## ordered Y3Sc0.5In0.5N4 (No. 10), uniaxial strain ∥ [100]: -1.6%
r2SCAN results
longest distance from Sc to its first shell of neighbours: 2.344 Å
mean transverse strain: 0.367 %